* ScPdSb [P63mc]: DFT (r2SCAN) density of states at the Fermi energy including spin-orbit interaction 0.11 per eV per atom
* Hf2CuAl3 [P63/mmc]: DFT (r2SCAN) density of states at the Fermi energy including spin-orbit interaction 0.52 per eV per atom, atomisation energy per atom including spin-orbit effects 4.95 eV atom⁻¹
* MnPd2Cu2Au [Pmc21]: DFT (r2SCAN) density of states at the Fermi energy including spin-orbit interaction 0.28 per eV per atom
* NaTl2CuF8 [P-1]: r2SCAN+U density of states at the Fermi energy including spin-orbit interaction 0.11 per eV per atom
* La2TiIr4Si3 [P-4m2]: DFT (r2SCAN) density of states at the Fermi energy including spin-orbit interaction 0.46 per eV per atom, atomisation energy per atom including spin-orbit effects 6.27 eV atom⁻¹
* Sc2ZrTe4 [C2/m]: r2SCAN+rVV10 density of states at the Fermi energy including spin-orbit interaction 0.23 per eV per atom
* Sr6IrAu3 [P21/c]: DFT (r2SCAN) density of states at the Fermi energy including spin-orbit interaction 0.42 per eV per atom
* VNi9Sb2 [P4/mmm]: DFT (r2SCAN) density of states at the Fermi energy including spin-orbit interaction 0.60 per eV per atom